Simulation summary

## tetragonal α-cristobalite SiO2(101) with a surface OCH3 coverage of 4.9 per nm², one impact of a neutral 50 eV Ar atom, incident along the normal, on a line that passes 2.00 Å from H 1.9 Å above the top and 1.51 Å from H 0.6 Å above the top, slab at 0 K, depths below the host's highest atom, negative above it
r2SCAN molecular dynamics results
remark: one trajectory, not a mean
potential energy gain after 26.2 fs: 3.73 eV
potential energy gain after 30.6 fs: 3.50 eV
potential energy gain after 49 fs: 6.42 eV
potential energy gain after 68.4 fs: 27.29 eV
potential energy gain after 117.7 fs: 19.81 eV
potential energy gain after 253.4 fs: 9.22 eV

## acid dissociation [LaCl2(H2O)7]⁺ ⇌ [LaCl2(OH)(H2O)4] + 2 H2O + H⁺ in water
ωB97M-V/SMD//B3LYP-D4 with no outer waters and a literature proton hydration energy results
remark: this method missed its lab check; the method's mean absolute error on like measurements is 4.1 log units
dissociation constant (pKa, 25 °C): 11.3
standard Gibbs free energy of reaction at 25 °C: 64.5 kJ mol⁻¹

## cubic Y2O3 (#206), fluorine–nitrogen defect pair (F_O–N_O), charge -1, spin 1/2, about C1 symmetry, nucleus: O with 4 Y at 2.21 to 2.29 Å, 2.25 Å from the atom with the most spin
r2SCAN on HSE06 geometries results
remark: this charge is never the stable one; the sign means little, as η is near 1
¹⁷O NQCC: 0.90 MHz

## InAlP2 in the P-4m2 structure with 6.25% substitution of Al by Sn (6.8×10²⁰ cm⁻³), ordered alloy, periodic array of neutral dopants, at the undoped r2SCAN lattice, no spin-orbit coupling
TASK on r2SCAN geometries results
remark: not checked against measurements
conduction valley energy at k = 0.21·Z (from Γ) relative to the CBM in the undoped host: 0.108 eV
doping-induced change in the energy of the electron valley at 0.21 along the Γ→Z line above the conduction band edge: -0.026 eV
Ec(R) − E_CBM in the undoped host: 0.103 eV
shift on doping of the R conduction valley relative to the conduction band minimum: 0.023 eV

## Ge(100)-(2×1) with the dangling bond of each dimer atom saturated by H, band of the symmetric C-H stretch of CH3 bonded to C (one mode per cell) at the reacting site after the step Ge-H* + Hf(NEtMe)4 → Ge-NEtMe* + HfH(NEtMe)3, 1.3 nm² cell
r2SCAN+rVV10 results
remark: not checked against measurements; the product may have lower forms
IIR per cell (E ⊥ surface): 4.4 km/mol

## InGaZnO4 (#10), osmium substituting for gallium (Os_Ga), Ga and Zn ordered in rows, charge 0, spin 3/2, about Cs symmetry, nucleus: Ga with 5 O at 1.92 to 2.00 Å, 3.19 Å from the atom with the most spin
r2SCAN on HSE06 geometries results
e²qQ/h for ⁶⁹Ga: 14.2 MHz
local spin population from Voronoi analysis: -0.003 electrons

## MFM capacitor at V = 0 (film: Pca21 Hf0.5Zr0.5O2 (001), both electrodes: W (110)), 8 cation planes thick, ordered alloy, bcc W strained to fit the film, abrupt single-domain model, polarization counted from cubic fluorite, with 1/2 O added and 1/2 H added for each outermost cation at its top interface, at the top electrode
LDA on r2SCAN+rVV10 geometries results
remark: the same calculation in r2SCAN+rVV10 missed its lab check; includes any change in the interface's bonding
change in the interfacial barrier EC − EF on ferroelectric switching (P away from minus toward the electrode): -0.11 eV

## zinc-blende InP, antisite indium on the phosphorus sublattice (In_P), charge +1, spin 3/2, about Td symmetry, nucleus: In with 4 P at 2.55 to 2.57 Å, 6.49 Å from the atom with the most spin, mean of 12 alike
PBEsol on HSE06 geometries results
local spin population from Voronoi analysis: 0.015 electrons

## reaction Mo((CH3)3CN)2Cl* + Al(CH3)3Cl* → Mo((CH3)3CN)2(CH3)Cl* + Al(CH3)2Cl* on Mo(110)
harmonic transition-state theory on r2SCAN+rVV10//rev-vdW-DF2 results
remark: the same calculation in rev-vdW-DF2 missed its lab check on barriers; a pose with a barely broken bond is lower; the path may rise further; a lower minimum lies just before the saddle; only an estimate, as no saddle converged; further bonds break past the saddle
log10 of the forward rate constant in s⁻¹ at 200 °C, per site at unit coverages: 6.5
log10 of the forward rate constant in s⁻¹ at 300 °C, per site at unit coverages: 7.2
log10 of the forward rate constant in s⁻¹ at 400 °C, per site at unit coverages: 7.6

## oxygen vacancy (V_O) in amorphous indium gallium oxide with In:Ga = 3:1, mean over sites
HSE06 (relaxed in HSE06) + transition-state theory with r2SCAN prefactors results
remark: a learned potential made the glass; not checked against measurements; leaves out hops that are too fast for the theory, which lowers the mean
order of magnitude (log10) of the per-second rate of the vacancy's lowest-barrier move at 100 °C, charge state +2: 5.8

## ordered Hf0.5Zr0.5O2 (#7), magnesium–hydrogen defect pair (Mg_Hf–H_i), net spin 1 μB at charge -2 and 0 μB at charge -3
HISS results
remark: one charge is never the lowest (negative U); the pair isn't bound at some charges; one vibration describes it poorly; such values missed their lab check
electron–phonon coupling strength (Huang–Rhys factor) in charge state -2, from the geometry of charge state -3: 30
effective phonon energy ħΩ in charge state -2, along the -2/-3 configuration coordinate: 85 meV
effective phonon energy ħΩ in charge state -3, along the -2/-3 configuration coordinate: 45 meV

## gaseous VHEt3, name: triethylhydridovanadium
CCSD(T)//ωB97X-D3(BJ) results
remark: not checked against measurements
IE_v: 7.11 eV
AIE (cation rearranges): 5.68 eV
vertical electron affinity (VEA): 0.98 eV
adiabatic EA: 1.56 eV
first VDE of the corresponding monoanion: 1.91 eV

## monolayer H-MoTe2 on a polar monolayer of CuGaP2Se6, √3×√3 on 1×1 cells, rotated by 30°, the polar layer strained to fit, the polar layer's dipole towards H-MoTe2, which lies on its side with the Cu
rev-vdW-DF2 results
remark: not checked against measurements; the polarity is only the starting one, as the polar layer doesn't keep both
computed energy gap: 0.6 eV

## 4H-SiC, gallium–gallium defect pair (Ga_Si–Ga_Si), in its lowest form at each charge
HSE06 results
remark: not checked against measurements
ΔE_form at ε_vol = -1.5% (hydrostatic), q = -1, EF at VBM: 194 meV
ΔE_form at ε_vol = +1.5% (hydrostatic), q = -1, EF at VBM: -191 meV
strain-induced shift in formation energy under -2% in-plane biaxial strain on (001), q = -1, EF = E_VBM: 287 meV
strain-induced shift in formation energy under +2% in-plane biaxial strain on (001), q = -1, EF = E_VBM: -477 meV
change in defect formation energy at -1% strain under uniaxial stress along [100] for charge state -1, most favorable orientation, Fermi level at the VBM: -65 meV
change in defect formation energy at +1% strain under uniaxial stress along [100] for charge state -1, most favorable orientation, Fermi level at the VBM: -148 meV

## Ta4N5 (I4/m), Au migration by the interstitial mechanism
r2SCAN results
remark: not checked against measurements; a lower, disordered structure isn't counted
Em along [001]: 4.09 eV
upper bound on the migration barrier for three-dimensional diffusion: 4.43 eV
transition-state solution energy of Au, highest saddle, vs. elemental bulk Au: 10.24 eV

## bare CoSi2(111), ending in a Si-Co-Si trilayer, ordered monolayer of the phosphonic acid C6H7O3P (R-PO(OH)2 → RPO3H* + ½ H2, R = phenyl), 4.1 molecules per nm², 2 per cell
rev-vdW-DF2 results
remark: this kind of calculation missed its lab check; a proton has passed between the heads, so the equation gives their average form; includes a rearrangement of the surface
monolayer thickness (top atom of the uncoated surface to top atom of the molecules, excluding H): 6.5 Å

## amorphous Al2O3 on amorphous InGaZnO4, added Cl atom (bonded to 1 Ga at 2.41 Å and 1 Zn at 2.46 Å with an angle of 142°; 0.6 Å into the amorphous InGaZnO4 from the interface) at an O vacancy with added 2 Cl (charge 0; 0.9 Å into the amorphous InGaZnO4 from the interface) in a stack
r2SCAN ΔSCF on HSE06 geometries results
remark: atoms' shifts narrowly missed their lab check; one small model of the interface; includes a wider rearrangement of the stack
Cl 2p3/2 core-electron binding energy (CEBE) relative to Ev of amorphous InGaZnO4, after one-point calibration to experiment: 196.87 eV

## Mo at the Σ3 (111)[1-10] STGB of W (bcc), substituting for W, 1.44 solute atoms per nm²
PBEsol+SOC + Landauer transport results
remark: the same calculation in r2SCAN missed its lab check on pure metals' clean boundaries; may not be converged
RA_doped − RA_clean: 0.020 fΩ m²
AR: 1.46 fΩ m²
electron reflection coefficient R (mean): 53.6 %
Landauer conductance per unit cross-sectional area: 0.3671 ×10¹⁵ S/m²

## amorphous SiBCN (hydrogen content 8 at.%, cell composition Si28B24N54C8H10), reaction Si-C + CH3OH → Si-OCH3 + H-C of one molecule with one Si-C bond, at one 1.77 Å bond picked for a low product, with the attacked Si bonded to 2 N and 1 C, and the leaving C to 1 B and 2 Si at angles of 110° and 117° to the bond
r2SCAN+rVV10 results
remark: the glass is a bond-switching model; other bonds change too; this glass's gap and easiest reactions may be those of defects; the molecule splits at another bond first; the attacked bond doesn't fully break
ZPVE contribution to the reaction energy ΔEr (w.r.t. the gas-phase reactant and guest-free glass): 0.08 eV

## 7 at.% F-doped silica glass (SiOF) modeled as Si36F8O68, reaction Si-O + H2S → Si-SH + H-O of one molecule with one Si-O bond, at one 1.63 Å bond picked for a low product, with the attacked Si bonded to 4 O, and the leaving O to 2 Si at an angle of 128° to the bond
r2SCAN+rVV10 results
remark: barely checked against measurements; the glass is a bond-switching model; probably about 0.2 eV too low, to judge by coupled cluster on molecules
reaction barrier measured from the free molecule and the empty glass: 2.80 eV
transition-state energy above the molecule's lowest state beside the bond: 2.79 eV

## HfO2:Y,W (6.25 and 3.12 cat%, respectively) in the monoclinic P21/c phase, stress-free, one quasi-random Hf29Y2WO64 cell
HSE06 results
remark: not checked against measurements
computed energy gap (counting any defect levels): 3.9 eV

## amorphous Ru50Ti50 with one Ti atom replaced by Pd, mean over sites
PBEsol on r2SCAN geometries results
remark: the same calculation in r2SCAN missed its lab check; a learned potential made the glass; only 1 site gave a value; sites were chosen for an easy hop of the host's atom
activation energy offset from titanium self-diffusion by vacancy hopping (migration energy difference minus vacancy binding energy): 0.02 eV

## second intermediate (IM2) in the aqueous-phase, H3PO4-promoted hydrolysis of the Si-N bond of silicon nitride modeled as the cluster Si(NH2)3-NHSiH3, 3 further explicit waters, etchant at 1 mol/L, associative path; at this point: adduct
B3LYP-D4/C-PCM results
Si-O bond length (entering group): 1.674 Å
∠(new bond, bond to LG): 119 degrees

## H adsorbed on clean GaAs(110), coverage 3.0 nm⁻², removal of one surface atom as GaH3(g), 1.35 nm² cell
rev-vdW-DF2//r2SCAN+rVV10 results
remark: not checked against measurements; an upper bound
E_rem, lowest value among the sites found, any ligands sourced from the surface: 3.36 eV